r²SCAN run on CrPbSe2 in Cmcm, no. 63 finished: magnetic moment per atom = 0.0 μB/atom
PBEsol run on AuLi2N in F-43m, no. 216 finished: magnetic moment per atom = 0.0 μB/atom
HSE06 run on GeMg6N2Se in P4/mmm, no. 123 finished: magnetic moment per atom = 0.0 μB/atom
r²SCAN run on Cd2LaMg in Fm-3m, no. 225 finished: magnetic moment per atom = 0.0 μB/atom
r²SCAN run on Cs3PdC2 in P6322 finished: magnetic moment per atom = 0.0 μB/atom
HSE06 run on InO4Sb in I41md, no. 109 finished: magnetic moment per atom = 0.0 μB/atom
r²SCAN run on O3W in I41md, no. 109 finished: magnetic moment per atom = 0.0 μB/atom
r²SCAN run on CaMg2N2 in P-3m1, no. 164 finished: magnetic moment per atom = 0.0 μB/atom
r2SCAN+rVV10 run on Na2MgH4 in I4/mmm finished: magnetic moment per atom = 0.0 μB/atom
r²SCAN run on CuH2Li in R-3m, no. 166 finished: magnetic moment per atom = 0.0 μB/atom
r2SCAN+rVV10 run on ordered AgTe1.25Se0.75 in P-3m1, no. 164 finished: magnetic moment per atom = 0.0 μB/atom
PBE run on InLiMg2 in Fm-3m, no. 225 finished: magnetic moment per atom = 0.0 μB/atom
r2SCAN+rVV10 run on CdClNO3 in Pc, no. 7 finished: magnetic moment per atom = 0.0 μB/atom
r²SCAN run on CuPdSn2 in P-3m1, no. 164 finished: magnetic moment per atom = 0.0 μB/atom
r²SCAN run on SiTi in P-6m2, no. 187 finished: magnetic moment per atom = 0.0 μB/atom
r²SCAN run on TlZrS2 in R-3m finished: magnetic moment per atom = 0.0 μB/atom
r²SCAN run on Ge3LaNi in I4mm, no. 107 finished: magnetic moment per atom = 0.0 μB/atom
HSE06+D3 run on Cl6PoTe2Zr in P2, no. 3 finished: magnetic moment per atom = 0.0 μB/atom
r²SCAN run on HfMgO6W in P312, no. 149 finished: magnetic moment per atom = 0.0 μB/atom
r²SCAN run on K3PS3 in R3m finished: magnetic moment per atom = 0.0 μB/atom
r2SCAN+rVV10 run on AsAuCs2Mn in P4/nmm, no. 129 finished: magnetic moment per atom = 0.0 μB/atom
r²SCAN run on O4PoTh in P4/mmm, no. 123 finished: magnetic moment per atom = 0.0 μB/atom
r2SCAN+rVV10 run on Rb4AgSnBi2 in Pma2 finished: magnetic moment per atom = 0.0 μB/atom
PBEsol run on PbF3 in R-3 finished: magnetic moment per atom = 0.0 μB/atom